{"formula": "cadmium diffusion in bulk face-centered cubic copper", "xc": "RPBE", "remark": "the same calculation in r2SCAN missed its lab check", "activation energy including any defect formation [eV]": 1.49}